Computed values

At the ωB97M-V//ωB97X-D3(BJ) level, ion-pair dissociation of gaseous Re(OH) into Re⁺ and OH⁻ by electron impact (remark: not checked against measurements; unsure, as CCSD(T) disagrees; includes a large, rough spin-orbit shift) shows a thermodynamic threshold (T = 0 K) of 9.80 eV.
At the r²SCAN+rVV10 level, tricarbonyl(trimethylenemethane)ruthenium adsorbed on a full inhibitor layer of acetic acid (bound by AcOH + NH2* → C2H3O2* + NH3; 4.3 per nm²) on amorphous Si3N4 with 4.3 NH2 and 4.3 NH per 100 Å² of surface (1.16 nm² periodic slab model) (remark: not checked against measurements; one patch of a glass that a learned potential made; the slab has a lower form) shows an adsorption energy for molecular (undissociated) adsorption, negative if favourable of -0.65 eV.
According to ωB97M-V//ωB97X-D3(BJ), gaseous TeHPh (name: hydrido(phenyl)tellurium) (remark: not checked against measurements) has an ionization energy without geometry relaxation of 8.28 eV and an adiabatic ionisation energy of 7.89 eV.
According to LAK on r²SCAN geometries, an In atom (bonded to 6 O; 2.80 Å from the defect) at interstitial H (charge -1; as a hydroxyl; nearest metals In at 2.5 Å, Zn at 2.5 Å, In at 2.8 Å, Ga at 2.9 Å and In at 3.0 Å) in InGaZnO4 (amorphous, low density, 4.75 g/cm³) (remark: such values missed their lab check, which had only other elements; a learned potential made the glass; metals trap two of the electrons, and in HSE06 such forms are almost never as stable as charge +1) has a C_Q(¹¹⁵In) of -112 MHz.